Calculated properties

Q: What does rev-vdW-DF2 give for the decomposition of the HCl adsorbate to Cl and H adatoms on silicon-terminated tetragonal MoSi2(112)?
A: The Cl-H distance in the transition state (breaking bond) is 1.47 Å, the magnitude of the transition state's imaginary frequency (rigid slab) is 286 cm-1, the net Bader charge on the adsorbate in the transition state is -0.22 e and the zero-point correction to the forward barrier is -0.07 eV.